Computed values

Crystal & Space group & Case & Functional & Remark & Result \\
\hline
Cu2ScGaO4 & P-3m1 & neutral Ga vacancy, 32-atom cell & DFT-PBE & - & M_tot per cell 3 Bohr magnetons; max. atomic spin moment ms 0.219 Bohr magnetons \\
monoclinic Ge2SiN4 & Pm, monoclinic & point defect C_N (site 4 of 8), 1 in 16 & DFT-PBEsol & - & M_tot per cell 1 Bohr magnetons; max. atomic spin moment ms 0.380 Bohr magnetons \\
trigonal ordered CdS0.5Se0.5 & P3m1, trigonal & point defect Bi_Se, 1 in 9 & hybrid DFT (HSE06) & doubtful & M_tot per cell 1 Bohr magnetons \\
beta-Ge3N4 & P63/m & neutral Ge vacancy, 28-atom cell & DFT-PBEsol & - & M_tot per cell 4.001 Bohr magnetons \\
cubic lithium orthophosphate & P-43n, cubic & point defect Hg_Li, 1 in 12 & DFT-PBEsol & - & M_tot per cell 0.968 Bohr magnetons; max. atomic spin moment ms 0.375 Bohr magnetons \\
rutile magnesium difluoride & P42/mnm, tetragonal & neutral point defect H_i, 24-atom cell & DFT-PBEsol & - & M_tot per cell 1 Bohr magnetons; max. atomic spin moment ms 0.583 Bohr magnetons \\
triclinic Si2GeN4 & P1, triclinic & neutral point defect V_N (site 9 of 16), 28-atom cell & WC & doubtful & M_tot per cell 0.499 Bohr magnetons; max. atomic spin moment ms 0.138 Bohr magnetons \\
HfZrO4 & P-4m2 & Bi substituting for Hf, 25% Bi & DFT-PBEsol & - & M_tot per cell 1 Bohr magnetons; max. atomic spin moment ms 0.116 Bohr magnetons \\
trigonal HfSSe & P3m1, trigonal & substitutional vanadium impurity at the Hf site, 1 in 9 & PBE+D3(BJ) & doubtful & M_tot per cell 1.095 Bohr magnetons; max. atomic spin moment ms 1.186 Bohr magnetons \\
rhombohedral LuAl3O6 & R3, rhombohedral & neutral point defect V_Lu, 40-atom cell & r2SCAN+D4 & - & M_tot per cell 3 Bohr magnetons; max. atomic spin moment ms 0.571 Bohr magnetons \\
P-aurous bromide & - & point defect Pb_Au, under -1.6% of biaxial strain in the (001) plane, 1 in 16 & MS2 & doubtful: the moment doesn't fit the electron count, so bands are partly filled on this k-mesh & M_tot per cell 0.556 Bohr magnetons; max. atomic spin moment ms 0.061 Bohr magnetons \\
InGa3Al2N6 & P3m1 & neutral Al vacancy (site 1 of 2), 36-atom cell & DFT-PBEsol & doubtful: the moment doesn't fit the electron count, so bands are partly filled on this k-mesh & M_tot per cell 2.838 Bohr magnetons; max. atomic spin moment ms 0.441 Bohr magnetons \\